PET-OMat-S (machine-learned potential) run on Cu6GaBi [P-6m2, No. 187], under biaxial strain of -0.5% in the (0001) plane finished: volume = 14 Å³/atom
DFT (LDA) run on Zr6TiN7 [R-3m] finished: computed band gap = 0.0 eV
PBE+U run on Rb2MnW3O12 [R-3m, No. 166] finished: net moment = 0.2 μB/atom
DFT-PBE run on AlB5P6 [Amm2, No. 38] finished: density of states within about 0.4 eV of the Fermi level = 0.062 states/eV per atom
PET-OMAD-S (machine-learned potential) run on TiNbN2 [P-6m2, No. 187], uniaxially strained by +1% along [0001] finished: energy relative to the unstrained cell = 1.362 meV/atom, uniaxial stress, positive in tension = 4.514 GPa
DFT (r2SCAN) run on Fe2IrPd [P4/mmm, No. 123] finished: net moment = 0.0 μB/atom
DFT-PBE run on ordered Mo0.5W0.5O2 [Cmmm, No. 65] finished: energy of formation = -1.9 eV/atom
DFT-PBE run on NaMnAs [P4/nmm, No. 129], under biaxial strain of +1.2% in the (110) plane (remark: doubtful: the gap is so narrow that the bands may be inverted) finished: hole mass (harmonic mean over directions) = 0.368 m_e